DFT results

Within r2SCAN meta-GGA, Bi₂PdBa (space group Cmcm, No. 63) is found to have a density of 8.82 g/cm^3, an E_compound − E_competing phases of -17 meV per atom, an atomization energy per atom of 3.43 eV per atom and a N(EF) of 0.32 per eV per atom.
2H-WS₂ (space group P6₃/mmc, No. 194) was studied in r2SCAN+rVV10, where its density equals 7.58 g/cm^3, its E_compound − E_competing phases equals -916 meV per atom and its atomization energy per atom equals 5.77 eV per atom. In the lab, WS2 (P63/mmc) shows a density of 7.7325 g/cm³ (tungstenite, X-ray) and a cohesive energy of 5.78 eV per atom.
Within r2SCAN+rVV10, Cs₂SrTe₂O₆ (space group R3̄m, No. 166) is found to have a density of 4.93 g/cm^3, an E_compound − E_competing phases of 7 meV per atom and an atomization energy per atom of 4.21 eV per atom.
Ca2Nb2O7 (space group P21) was studied in r2SCAN meta-GGA, where its density equals 4.49 g/cm^3, its E_compound − E_competing phases equals -20 meV per atom and its atomization energy per atom equals 6.56 eV per atom. Experiment gives Ca2Nb2O7 (P21) a density of 4.39 g/cm³.
Within r2SCAN meta-GGA, HfInF₇ (space group Amm2, No. 38) is found to have a density of 4.88 g/cm^3, an E_compound − E_competing phases of 51 meV per atom and an atomization energy per atom of 5.12 eV per atom.
rutile SnO2 (space group P42/mnm) was studied in r2SCAN+rVV10, where its density equals 6.95 g/cm^3, its E_compound − E_competing phases equals -548 meV per atom and its atomization energy per atom equals 5.01 eV per atom. In the lab, it shows a density of 6.992 g/cm³ (cassiterite, X-ray density) and a cohesive energy of 330 kcal/mol (rutile).
Hg₂SbBr (space group Pmma, No. 51) was studied in r2SCAN+D4, where its density equals 7.16 g/cm^3 and its E_compound − E_competing phases equals 36 meV per atom.
Re₂YGeC (space group Cmcm, No. 63) was studied in r2SCAN meta-GGA, where its density equals 11.31 g/cm^3, its atomization energy per atom equals 6.50 eV per atom and its N(EF) equals 0.493 per eV per atom.
LuAlC (space group Cmcm) was studied in r2SCAN meta-GGA, where its density equals 7.16 g/cm^3, its E_compound − E_competing phases equals 327 meV per atom, its atomization energy per atom equals 5.41 eV per atom and its N(EF) equals 0.45 per eV per atom.
Within r2SCAN meta-GGA, KOCN (space group Ima2, No. 46) is found to have a density of 2.11 g/cm^3, an E_compound − E_competing phases of 0 meV per atom and an atomization energy per atom of 5.11 eV per atom.
Within r2SCAN+rVV10, LaLuW2N6 (space group Pc) is found to have a density of 10.37 g/cm^3, an E_compound − E_competing phases of 29 meV per atom and an atomization energy per atom of 6.67 eV per atom.
Li₁₂P₄O₁₄S₂ (space group Cm, No. 8) was studied in r2SCAN+rVV10, where its density equals 2.43 g/cm^3, its E_compound − E_competing phases equals 47 meV per atom and its atomization energy per atom equals 4.87 eV per atom.
BaZnSe2 (space group Cmc21) was studied in r2SCAN meta-GGA, where its density equals 5.31 g/cm^3, its E_compound − E_competing phases equals 42 meV per atom and its atomization energy per atom equals 3.72 eV per atom.
Within DFT (PBEsol), Li2CaGa (space group Fm-3m) is found to have a density of 2.66 g/cm^3 and a N(EF) of 0.74 per eV per atom.
Hf₄CN₃ (space group Pm3̄m, No. 221) was studied in r2SCAN meta-GGA, where its density equals 13.50 g/cm^3, its atomization energy per atom equals 7.66 eV per atom and its N(EF) equals 0.26 per eV per atom.
Within r2SCAN meta-GGA, V₂PbO₆ (space group R3, No. 146) is found to have a density of 5.47 g/cm^3 and an atomization energy per atom of 5.50 eV per atom. In experiments on V2PbO6 (Pnma), the density is 5.88 g/cm³.